Simulation summary

LAK on r²SCAN geometries gives an O atom (bonded to 2 In, 1 Ga and 1 Zn; 3.59 Å from the defect) at interstitial H (charge -1; as H on metal; nearest metals Zn at 1.7 Å, In at 1.9 Å, Ga at 2.9 Å, Zn at 3.4 Å and Zn at 3.5 Å) in amorphous 1:1:2 indium-gallium-zinc oxide (remark: such values missed their lab check; a learned potential made the glass; usually not the lowest form at this charge) a quadrupole coupling C_Q of ¹⁷O of -4.03 MHz.

LAK on r²SCAN geometries gives an O atom (bonded to 1 Ga and 3 Zn; 3.15 Å from the defect) at an O vacancy holding one H (charge -1; as H on metal; the missing O was bonded to 1 In, 1 Ga and 1 Zn; nearest metals Ga at 1.9 Å, Zn at 1.9 Å, In at 2.2 Å, In at 3.5 Å and Ga at 3.5 Å) in amorphous 2:1:2 indium-gallium-zinc oxide (remark: such values missed their lab check; a learned potential made the glass; it may ionize in a larger cell; metals trap two of the electrons, and in HSE06 such forms are almost never as stable as charge +1) a quadrupole coupling C_Q of ¹⁷O of 1.12 MHz.

LAK on r²SCAN geometries predicts that an O atom (bonded to 2 In and 1 Ga at 1.90 to 2.11 Å) in amorphous 4:2:3 indium-gallium-zinc oxide (no defects, quench #2) (remark: such values missed their lab check; a learned potential made the glass) has a quadrupole coupling C_Q of ¹⁷O of 5.85 MHz.

HSE06 on r²SCAN geometries predicts that an O atom (bonded to 2 In and 1 Ga; 2.99 Å from the defect) at interstitial H (charge -1; as a hydroxyl; nearest metals Ga at 2.3 Å, Zn at 2.6 Å, Ga at 2.7 Å, Ga at 3.0 Å and In at 3.6 Å) in low-density a-InGaZnO4 model with ρ = 5.24 g·cm⁻³ (remark: such values missed their lab check; a learned potential made the glass; metals trap two of the electrons, and in HSE06 such forms are almost never as stable as charge +1) has a quadrupole coupling C_Q of ¹⁷O of 4.57 MHz.

r²SCAN predicts that an O atom (bonded to 1 In and 2 Ga; 3.34 Å from the defect) at an O vacancy (charge 0; the missing O was bonded to 2 In and 2 Ga; nearest metals Ga at 1.8 Å, In at 1.8 Å, Ga at 2.2 Å, In at 2.8 Å and Ga at 3.5 Å) in amorphous In-Ga oxide (In:Ga = 1:2) (remark: such values missed their lab check; a learned potential made the glass; includes a lasting rearrangement of the glass) has a quadrupole coupling C_Q of ¹⁷O of 4.79 MHz and a field-gradient asymmetry η of 0.31.

r²SCAN predicts that an O atom (bonded to 2 In and 1 Ga; 3.32 Å from the defect) at interstitial H (charge -1; as a hydroxyl; nearest metals Zn at 2.5 Å, In at 2.6 Å, In at 2.6 Å, Zn at 2.9 Å and Ga at 3.0 Å) in amorphous 2:2:1 indium-gallium-zinc oxide (remark: such values missed their lab check; a learned potential made the glass; metals trap two of the electrons, and in HSE06 such forms are almost never as stable as charge +1; includes a lasting rearrangement of the glass) has a quadrupole coupling C_Q of ¹⁷O of 5.96 MHz and a field-gradient asymmetry η of 0.15.

HSE06 on r²SCAN geometries gives an O atom (bonded to 1 In and 2 Ga; to 2 In and 2 Ga without the defect; 2.89 Å from the defect) at an O vacancy (charge +2; the missing O was bonded to 2 In, 1 Ga and 1 Zn; nearest metals In at 2.1 Å, Ga at 2.2 Å, Zn at 2.5 Å, Zn at 3.6 Å and In at 3.6 Å) in amorphous 1:3:2 indium-gallium-zinc oxide (remark: such values missed their lab check; a learned potential made the glass) a quadrupole coupling C_Q of ¹⁷O of 6.87 MHz.

r²SCAN gives an O atom (bonded to 3 Ga; 2.32 Å from the defect) at an O vacancy holding two H (charge 0; as two H on metals; the missing O was bonded to 3 Ga; nearest metals Ga at 1.7 Å, Ga at 1.9 Å, Ga at 2.1 Å, Ga at 2.9 Å and Ga at 3.2 Å) in amorphous form of Ga2O3 (remark: such values missed their lab check; a learned potential made the glass) a quadrupole coupling C_Q of ¹⁷O of 5.67 MHz and a field-gradient asymmetry η of 0.25.

r²SCAN gives an O atom (bonded to 3 In at 2.08 to 2.17 Å) (the higher in coupling of 2 such) in amorphous 10:1:1 indium-gallium-zinc oxide (no defects, quench #4) (remark: such values missed their lab check; a learned potential made the glass) a quadrupole coupling C_Q of ¹⁷O of 5.22 MHz and a field-gradient asymmetry η of 0.54.

r²SCAN gives an O atom (bonded to 2 In, 1 Ga and 1 Zn; 2.84 Å from the defect) at interstitial H (charge -1; as H on metal; nearest metals In at 1.8 Å, Ga at 1.9 Å, In at 2.8 Å, In at 3.0 Å and In at 3.2 Å) in amorphous 3:1:1 indium-gallium-zinc oxide (remark: such values missed their lab check; a learned potential made the glass; usually not the lowest form at this charge) a quadrupole coupling C_Q of ¹⁷O of -2.35 MHz and a field-gradient asymmetry η of 0.49.

HSE06 on r²SCAN geometries gives an O atom (bonded to 1 Ga and 2 Zn; 3.86 Å from the defect) at interstitial H (charge +1; as a hydroxyl; nearest metals Zn at 2.3 Å, Ga at 2.5 Å, In at 2.7 Å, Zn at 2.8 Å and Ga at 3.0 Å) in amorphous 1:2:1 indium-gallium-zinc oxide (remark: such values missed their lab check; a learned potential made the glass; includes a lasting rearrangement of the glass) a quadrupole coupling C_Q of ¹⁷O of 5.82 MHz.

r²SCAN gives an O atom (bonded to 1 In and 2 Zn; to 1 In and 3 Zn without the defect; 1.70 Å from the defect) at an O vacancy holding two H (charge +2; as one H on metal and a hydroxyl; the missing O was bonded to 2 In and 2 Zn; nearest metals Zn at 1.9 Å, In at 2.0 Å, In at 2.3 Å, Zn at 3.0 Å and Zn at 3.5 Å) in amorphous InZnO_x (In/Zn = 1/2) (remark: such values missed their lab check; a learned potential made the glass) a quadrupole coupling C_Q of ¹⁷O of 4.60 MHz and a field-gradient asymmetry η of 0.40.

HSE06 on r²SCAN geometries gives an O atom (bonded to 1 Ga and 3 Zn; 2.68 Å from the defect) at an O vacancy holding two H (charge 0; as two H on metals; the missing O was bonded to 2 Ga and 1 Zn; nearest metals Zn at 1.9 Å, Ga at 1.9 Å, Ga at 2.1 Å, Ga at 3.0 Å and Ga at 3.1 Å) in amorphous In-Ga-Zn oxide (In:Ga:Zn = 1:1:4) (remark: such values missed their lab check; a learned potential made the glass; includes a lasting rearrangement of the glass) a quadrupole coupling C_Q of ¹⁷O of 1.89 MHz.

r²SCAN predicts that an O atom (bonded to 3 In and 1 Ga; 2.69 Å from the defect) at interstitial H (charge -1; as H on metal; nearest metals In at 1.8 Å, In at 2.2 Å, In at 2.5 Å, In at 3.0 Å and In at 3.2 Å) in amorphous InGaO_x (In/Ga = 2/1) (remark: such values missed their lab check; a learned potential made the glass; usually not the lowest form at this charge; includes a lasting rearrangement of the glass) has a quadrupole coupling C_Q of ¹⁷O of -2.43 MHz and a field-gradient asymmetry η of 0.55.

HSE06 on r²SCAN geometries predicts that an O atom (bonded to 2 In and 1 Ga; 2.89 Å from the defect) at an O vacancy holding two H (charge 0; as two H on metals; the missing O was bonded to 2 In, 1 Ga and 1 Zn; nearest metals Ga at 2.0 Å, In at 2.4 Å, Zn at 2.4 Å, In at 2.5 Å and In at 3.2 Å) in amorphous 4:1:1 indium-gallium-zinc oxide (remark: such values missed their lab check; a learned potential made the glass) has a quadrupole coupling C_Q of ¹⁷O of 5.18 MHz.

r²SCAN predicts that an O atom (bonded to 3 In and 1 Zn; 3.63 Å from the defect) at an O vacancy holding two H (charge +2; as one H on metal and a hydroxyl; the missing O was bonded to 4 In and 1 Zn; nearest metals Zn at 2.0 Å, In at 2.3 Å, In at 2.6 Å, In at 2.7 Å and In at 2.8 Å) in amorphous InZnO_x (In/Zn = 5/1) (remark: such values missed their lab check; a learned potential made the glass) has a quadrupole coupling C_Q of ¹⁷O of -2.70 MHz and a field-gradient asymmetry η of 0.12.

LAK on r²SCAN geometries gives an O atom (bonded to 4 In; 3.18 Å from the defect) at interstitial H (charge -1; as H on metal; nearest metals In at 1.8 Å, In at 2.0 Å, In at 3.1 Å, In at 3.4 Å and In at 3.4 Å) in amorphous In2O3 (remark: such values missed their lab check; a learned potential made the glass; usually not the lowest form at this charge; includes a lasting rearrangement of the glass) a quadrupole coupling C_Q of ¹⁷O of 2.01 MHz.

HSE06 on r²SCAN geometries gives an O atom (bonded to 3 In; 3.27 Å from the defect) at an O vacancy holding two H (charge 0; as two H on metals; the missing O was bonded to 4 In; nearest metals In at 1.9 Å, In at 2.2 Å, In at 2.4 Å, In at 2.4 Å and Ga at 3.4 Å) in amorphous In-Ga-Zn oxide (In:Ga:Zn = 3:1:2) (remark: such values missed their lab check; a learned potential made the glass) a quadrupole coupling C_Q of ¹⁷O of 6.18 MHz.

HSE06 on r²SCAN geometries gives an O atom (bonded to 2 In and 1 Zn at 1.95 to 2.16 Å) in amorphous InZnO_x (In/Zn = 2/1) (no defects, quench #1) (remark: such values missed their lab check; a learned potential made the glass) a quadrupole coupling C_Q of ¹⁷O of 5.17 MHz.

HSE06 on r²SCAN geometries gives an O atom (bonded to 3 In and 1 Zn; 2.56 Å from the defect) at an O vacancy holding one H (charge -1; as H on metal; the missing O was bonded to 2 In, 1 Ga and 1 Zn; nearest metals In at 1.8 Å, In at 1.9 Å, In at 2.7 Å, In at 3.3 Å and Ga at 3.6 Å) in amorphous 5:1:3 indium-gallium-zinc oxide (remark: such values missed their lab check; a learned potential made the glass; it may ionize in a larger cell; metals trap two of the electrons, and in HSE06 such forms are almost never as stable as charge +1) a quadrupole coupling C_Q of ¹⁷O of 1.55 MHz.